crystal; symmetry; system; theory; remark; substitution energy E_sub [eV]
MgRhPdZn; F-43m; In substituting for Mg, 1 in 8; HSE06 hybrid DFT; doubtful; 0.0
Hg₃AsS₄Br; P6₃mc; Au atom occupying a Hg lattice site, sublattice concentration 1/12; vdW-DF-C09; doubtful: it includes the strain energy of another functional's geometry; 1.9
Al₃PdZr₂; P6₃/mmc; Au atom occupying a Pd lattice site, sublattice concentration 1/6; HSE06 hybrid DFT; -; 0.5
Ba3La4O9; R3; Br substituting for O (site 3 of 3), 1 in 18; PBEsol+D3(BJ); doubtful: it includes the strain energy of another functional's geometry; 2.7